Computed values

compound; space group; functional; effective mass of electrons [m₀]
RbCl₂F; P4/mmm; r2SCAN; 0.55
BeNa2SiSe4; I-4; HSE06; 0.25